hybrid DFT (HSE06) gives the (100) face of ScAlGe (P4/nmm) (11.6 Å thick film) a calculated energy band gap of 0.00 eV.